Simulation summary

| formula | space group | case | functional | remark | result |
|---|---|---|---|---|---|
| amorphous In-Ga-Zn oxide (In:Ga:Zn = 1:2:1) | - | In atom (bonded to 5 O; 3.06 Å from the defect) at an O vacancy (charge 0; the missing O was bonded to 1 In and 2 Ga; nearest metals In at 1.6 Å, Ga at 1.7 Å, Ga at 2.9 Å, In at 3.1 Å and Zn at 3.4 Å) | LAK on r2SCAN geometries | such values missed their lab check, which had only other elements; a learned potential made the glass; includes a lasting rearrangement of the glass | ¹¹⁵In NQCC (C_Q) 199 MHz |
| the reaction RhCl(PF3)2* → Rh(PF3)2* + Cl* on Rh(111) precovered with 10.2 Si per nm² | - | 1.57 nm² cell | harmonic transition-state theory on rev-vdW-DF2 | this method missed its lab check on clean surfaces' barriers; no saddle, as the path falls straight to the products; may be too fast, as any rise to the separated fragments isn't counted | log10 of the reactive uptake coefficient per gas-surface collision at T = 300 °C 0.0 |
| one Pt atom on free-standing monolayer 1H-MoS2 with Nb in place of one Mo | - | - | RPBE on r2SCAN+rVV10 geometries | the same calculation in r2SCAN+rVV10 missed its lab check | −ΔE_ads at the most stable site, relative to the free atom 2.55 eV; ETS (through-sheet penetration, free atom = 0) 1.78 eV; energy of the most strongly bound site measured from the adatom state on the pristine sheet -0.42 eV; relative energy of the pass-through transition state (zero: adatom on pristine sheet) 3.92 eV |
| Ru(acac) adsorbed on Ru(0001) | - | acac: acetylacetonate | r2SCAN+rVV10//rev-vdW-DF2 | the same calculation in rev-vdW-DF2 missed its lab check | formation energy referenced to solid Ru and gas-phase CH4, H2O and H2 5.57 eV |
| zinc-blende GeSi | - | Si-site Sr (Sr_{Si}) | HSE06 | a charge may not be stable | lower limit of the stable charge states -2 e |
| the gas-phase dissociative electron attachment e⁻ + CoI(CO)2 → CoI(CO)⁻ + CO | - | - | B2GP-PLYP-D3(BJ)//ωB97X-D3(BJ) | not checked against measurements | 0 K thermochemical limit for the reaction -0.42 eV |
| InGaZnO4 in the amorphous phase | - | Ga atom (neighbours O at 1.82, 1.86 and 1.90 Å; H at 1.60 Å; nearest metal In at 3.17 Å; 1.6 Å from the defect) at an O vacancy holding one H (charge 0; as H on metal; the missing O was bonded to 1 In, 1 Ga and 1 Zn; nearest metals Ga at 1.8 Å, In at 2.0 Å, Zn at 2.5 Å, Zn at 2.8 Å and Ga at 3.6 Å) | LAK on r2SCAN geometries | not checked against measurements; a learned potential made the glass; it may ionize in a larger cell; the isotropic part lacks core polarization; this form is never the stable one in HSE06 | Ga-69 isotropic HFCC -112 MHz; principal value of A(⁶⁹Ga) with the smallest magnitude -97.0 MHz; intermediate-magnitude ⁶⁹Ga A-tensor principal component -117 MHz; largest-magnitude principal value of the ⁶⁹Ga hyperfine tensor -122 MHz |
| titanium ad-atom on a free-standing InSe sheet one layer thick | - | - | rev-vdW-DF2 | not checked against measurements | binding energy of the free neutral atom to the sheet (positive if bound) 3.76 eV |
| acidic Si–O hydrolysis (cluster: Si(OSiH3)2Cl-OSiH3, model for: SiO2, etchant: aq. H3O⁺) | - | 3 further explicit waters, etchant at 1 mol/L, associative path | ωB97M-V/SMD//B3LYP-D4 | this method missed its lab check; probably too high, as the hydronium must stay beside the bond | ΔG of the reactant complex vs. separated reactants (25 °C) 44.4 kJ mol⁻¹; G_rel of the 1st TS (forming Si–O bond, 25 °C, zero at separated reactants) 78.1 kJ mol⁻¹; ΔG(INT) vs. separated reactants (adduct, 25 °C) 73.3 kJ mol⁻¹; Gibbs energy change from the separated reactants to transition state 2 (Si–O bond scission accompanied by 2 hydrogen transfers) at 25 °C 115.9 kJ mol⁻¹; Gibbs free energy change from the separated reactants to the product complex at 25 °C 61.5 kJ mol⁻¹ |
| cyclo[CCHCHCCHCH] surface species on tungsten (110) | - | - | r2SCAN+rVV10//rev-vdW-DF2 | the same calculation in rev-vdW-DF2 missed its lab check | ΔEf [CH4(g)/H2(g) reference] 5.74 eV |
| Ca-doped polar orthorhombic Hf0.5Zr0.5O2 (Pca2₁) with Ca on 3.12% of cation sites and charge-compensating vacancies on 1.56% of O sites | - | (111) film at +3% biaxial strain, one quasi-random Zr16Hf15CaO63 cell, uniform polarization reversal with oxygen crossing the cation planes, through Pbcm | r2SCAN+rVV10 | - | mean anion displacement relative to the cations 0.805 angstrom; mean effective charge of an anion over its switching displacement -2.02 e |
| cubic GaAs | - | vacancy–N defect pair (V_{Ga}–N_{As}), charge -2, spin 1/2, about C1 symmetry, nucleus: Ga with 4 As at 2.47 to 2.50 Å, 5.77 Å from the atom with the most spin | r2SCAN on HSE06 geometries | - | spin density integrated over the atom's Voronoi cell 0.034 electrons |
| Au | Fm-3m | in shear on (001) along [100], other stresses relaxed | r2SCAN | - | volumetric strain at a shear strain of 7% 0.3 %; volumetric strain at a shear strain of 10.5% 0.6 % |
| gaseous HfF2(OH)2 | - | name: difluorodihydroxohafnium | binary-encounter-Bethe (BEB) theory on Hartree-Fock orbitals with an ωB97M-V threshold | not checked against measurements; Hartree-Fock's electronic state may differ from DFT's | maximum of the total ionization cross section σ_ion(E) for electron collisions 8.63 Å²; electron energy at the ionization cross section maximum 107 eV |
| NH3-facilitated splitting of the Si–N linkage of Si(NH2)2F-NHSiH3 (a molecular model of silicon nitride) by water in aqueous media | - | 3 further explicit waters, etchant at 1 mol/L, associative path | ωB97M-V/C-PCM//B3LYP-D4 | this method missed its lab check | ΔG of the reactant complex vs. separated reactants (25 °C) 37.2 kJ mol⁻¹; Gibbs free energy difference ΔG at 25 °C of transition state 1 (Si-O formation accompanied by H transfer) with respect to the sum of the isolated reactants 57.0 kJ mol⁻¹; ΔG(INT1, adduct) at 25 °C relative to separated reactants 30.4 kJ mol⁻¹; ΔG of the second intermediate vs. separated reactants (adduct, 25 °C) -14.7 kJ mol⁻¹; Gibbs free energy change for forming the third intermediate (adduct) from the isolated reactants at 25 °C 13.8 kJ mol⁻¹; TS4 Gibbs energy ΔG referenced to the separate reactants at 25 °C (transfer of hydrogen) 45.8 kJ mol⁻¹ |
| gaseous VI3⁻ | - | quartet, anion of: vanadium triiodide | ωB97X-D3(BJ) | - | centre-to-ligand V–I distance 2.633 angstrom; θ(I–V–I) 118 deg |
| otherwise H-covered 4H-SiC(000-1) with bilayer steps | - | reaction B(CH3)3(g) → B(CH3)2* + CH3* (dissociative adsorption) at two neighbouring atoms of a step's edge (bare Si and bare Si), 2.62 nm² cell | transition-state theory on HSE06-D3(BJ)//r2SCAN+rVV10 | r2SCAN+rVV10 missed its lab check on barriers; a spin crossing wasn't calculated | log10 of the rate constant in s⁻¹ from the adsorbed state at 1100 °C 12.4; log10 of the rate constant in s⁻¹ from the adsorbed state at 1350 °C 12.5; log10 of the rate constant in s⁻¹ from the adsorbed state at 1600 °C 12.6 |
| amorphous Ga-Zn-O with Ga:Zn = 1:1 | - | Ga atom (neighbours O at 1.84, 1.84 and 1.88 Å; nearest metal Zn at 2.80 Å; 4.36 Å from the defect) with the most spin in its sphere at an O vacancy holding one H (charge 0; as H on metal; the missing O was bonded to 1 Ga and 3 Zn; nearest metals Zn at 1.7 Å, Zn at 2.0 Å, Ga at 2.2 Å, Zn at 2.3 Å and Ga at 3.3 Å) | HSE06 on r2SCAN geometries | a learned potential made the glass; this form is never the stable one in HSE06 | atomic s spin population ρs in the PAW sphere 0.111 electrons; p contribution to the atom's net spin in its projector augmented-wave (PAW) sphere 0.123 electrons; d contribution to the atomic spin moment inside the PAW sphere 0.007 electrons |
| wurtzite AlN | - | Ti in an interstitial position (Ti_{i}) | HSE06 | a lower state may be missing; less sure for a partly filled d or f shell; the host's gap may be too narrow; this method missed its lab check | (+1/0) CTL above the VBM 4.88 eV; (+1/0) CTL below the CBM 0.71 eV |
| hydrogen interstitial (H_i) in a-In-Ga-Zn-O with In:Ga:Zn = 2:1:2 | - | mean over O sites bonded to 2 In + 2 Ga | r2SCAN | a learned potential made the glass; not checked against measurements | relative energy with respect to the average oxygen site, charge +1 0.24 eV |
| gas-phase dissociative ionization e⁻ + TiCpCl → TiCp⁺ + Cl + 2 e⁻ | - | - | B2GP-PLYP-D3(BJ)//ωB97X-D3(BJ) | not checked against measurements | 0 K thermochemical limit for the reaction 11.02 eV |
| ordinary Si–O bond in the vicinity of the interface of amorphous La2O3 on amorphous SiO2 | - | 2.7 Å into the amorphous SiO2 from interface 1, total charge 0, reaction: Si-O + H2O → Si-OH + H-O | HSE06 + transition-state theory with a kT/h prefactor | one path at one site in one model; more than one step, with one saddle converged; not checked against measurements | log10(k_rev/s⁻¹) with zero-point energy correction at 125 °C -9.8; log10(k_rev/s⁻¹) with zero-point energy correction at 400 °C -0.3 |
| hydroxylated hexagonal La2O3(0001) (10.0 OH/nm²) | - | surface O atom (bonded to 3 La, and to Mo of the adsorbate; 0.7 Å below the adsorbate-free surface's top heavy atom) beside the adsorbed product of the step O-H* + MoO2Cl2 → O-MoO2Cl* + HCl, coverage 0.83 per nm² | r2SCAN ΔSCF on r2SCAN+rVV10 geometries | its lab check passed, but had no case like this; one of several forms of this termination; the surface is metastable, as it has a lower form; the substrate's O line converged slowly; the product may have lower forms | ΔBE_initial(O 1s) vs. substrate peak 1.82 eV |
| oxidative addition reaction RhH(CO)3 + H2 → RhH3(CO)3 in the gas phase | - | - | transition-state theory with Eckart tunneling on ωB97M-V//ωB97X-D3(BJ) | this method missed its lab check on rates; a lower saddle may exist; overstated, as the saddle lies below the reactants; may be far slower at low pressure | log10 of the fraction of collisions leading to reaction at 100 °C (high-pressure limit) -3.9; log10 of the fraction of collisions leading to reaction at 200 °C (high-pressure limit) -3.8; log10 of the fraction of collisions leading to reaction at 300 °C (high-pressure limit) -3.8; log10 of the fraction of collisions leading to reaction at 400 °C (high-pressure limit) -3.7 |